Simulation summary

Experiment gives HgS (phase not stated) a bulk modulus of 68.6 GPa.
Task: estimate the DFT (PBEsol) result for HgS (P6₃mc, No. 186) (initial symmetry P63mc, configuration 2).
Answer: bulk modulus 60 GPa

Q: What does vdW-DF-cx give for Lu₂Bi₂AsCl (P3m1, No. 156) (remark: doubtful: it includes the strain energy of another functional's geometry)?
A: The formation energy is -0.69 eV/atom.

Q: What does DFT (PBEsol) give for ordered Ga₀.₅Al₀.₅P (Pmn2₁, No. 31)?
A: The bulk modulus is 86 GPa.

Q: What does DFT (PBEsol) give for ordered In₀.₅Ga₀.₅P (Cm, No. 8)?
A: The hole mass (harmonic mean over directions) is 0.175 m_e.